Simulation summary

crystal; symmetry; system; functional; theoretical energy band gap [eV]
monoclinic RbK₃Ge₂As₄; Cm; -2% uniaxial strain along [100]; HSE06; 1.6